First-principles data

We ran r2SCAN+rVV10 on Cs3LiI4 (Cmcm) and found that its avg. Bader charge (Cs) is 0.81 e, its avg. Bader charge (Li) is 0.90 e and its avg. Bader charge (I) is -0.84 e.
When Ga₂RuNiCa (I4̄m2, tetragonal) is calculated with r2SCAN, the electric field gradient (EFG) Vzz at calcium nuclei is -2.90 ×10²¹ V/m², the η of the EFG at Ca is 0.00, the abs(CQ) for Ca is 2.86 MHz, the highest zero-field quadrupole resonance frequency of the Ca nuclei is 0.613 MHz, the electric field gradient (EFG) Vzz at nickel nuclei is 1.41 ×10²¹ V/m² and the η of the EFG at Ni is 0.00.
When ZrCaLi₂F₈ (I4̄, tetragonal) is calculated with HSE06, the theoretical minimum direct band gap is 8.59 eV and the theoretical Eg^SOC is 8.55 eV.
When Ir₂Zr₅ (C2/c, monoclinic) is calculated with r2SCAN, the theoretical band gap is 0.0 eV.